Simulation summary

alpha-quartz SiO₂, point defect Nb_Si, charge -1, spin 1, about C2 symmetry, nucleus: O with 1 Si at 1.58 Å and 1 Nb at 1.97 Å, 1.97 Å from the atom with the most spin, mean of 2 alike / HSE06 hybrid DFT / Fermi contact hyperfine coupling a_iso of ¹⁷O 3.50 MHz / anisotropic ¹⁷O hyperfine coupling constant b (A∥ = a + 2b) -1.89 MHz / nuclear quadrupole coupling constant of ¹⁷O -2.70 MHz / EFG asymmetry parameter η 0.45 / net spin within the atom's Voronoi cell 0.081 electrons / integrated s spin density inside the atomic PAW sphere -0.001 electrons
monoclinic HfO2 (space group P21/c), interstitial Au, charge 0, spin 1/2, about C1 symmetry, nucleus: O with 3 Hf at 2.08 to 2.12 Å, 2.65 Å from the atom with the most spin / DD-PBE0 on HSE06 geometries (remark: this charge is never the stable one) / Fermi contact hyperfine coupling a_iso of ¹⁷O -17.3 MHz / anisotropic ¹⁷O hyperfine coupling constant b (A∥ = a + 2b) -4.56 MHz / nuclear quadrupole coupling constant of ¹⁷O 1.22 MHz / net spin within the atom's Voronoi cell 0.035 electrons